Computed values

At the r2SCAN+rVV10 level, the reaction Si-O + H2O → Si-OH + H-O of one molecule with one Si-O bond in CaMgSi₂O₆ (amorphous) (at one 1.59 Å bond picked as typical, with the attacked Si bonded to 4 O, and the leaving O to 1 Si and 2 Ca at angles of 129° and 130° to the bond) (remark: barely checked against measurements; a learned potential made the glass; other bonds change too; probably about 0.2 eV too low, to judge by coupled cluster on molecules; the search is unsure in glasses with a metal; the highest of 2 saddles; includes the molecule's move from another atom, where it may react more easily; the attacked bond doesn't fully break; a higher saddle may lie on the way) shows a transition-state energy above the molecule's lowest state beside the bond of 1.80 eV.